DFT results

[RPBE] Mo diffusion along the Σ3 (112)[1-10] symmetric tilt grain boundary in fcc Rh (remark: the same calculation in r2SCAN missed its lab check): ΔE_sub of Mo relative to the most stable Mo state there = 0.00 eV, energy of substitutional Mo paired with an Rh-site vacancy, relative to the lowest-energy Mo state there = 1.36 eV, relative energy of the Mo interstitial or interstitialcy, referenced to the most stable Mo state there = 2.42 eV